r2SCAN meta-GGA gives monoclinic AlInTe₃ [Cm] a calculated lowest direct bandgap of 0.94 eV.
r2SCAN+rVV10 predicts that trigonal PbAgI₃ [P3̄1m] has a modulus of rigidity (G) of 5 GPa and a Young's modulus of elasticity of 15 GPa.
r2SCAN+rVV10 predicts that K2CuPdCl6 [Pc] has a net magnetic moment μ of 0.0 μ_B/atom.
r2SCAN meta-GGA predicts that triclinic NbMn₂NiO₆ [P1] has a volumetric mass density of 5.48 g/cm³ and a cohesive energy per atom of 5.60 eV/atom.
r2SCAN+U gives trirutile-type NiSb₂O₆ a formation energy of -1.6 eV/atom.
r2SCAN+rVV10 gives CdC2O4 [I41/amd] a formation energy of -1.3 eV/atom.
HSE06 hybrid DFT predicts that hexagonal TbBS₃ [P6₃/m] (remark: 4f levels left out) has a calculated lowest direct bandgap of 2.86 eV.
r2SCAN meta-GGA predicts that monoclinic Hf₃SrO₇ [Cm] has a formation energy of -3.6 eV/atom.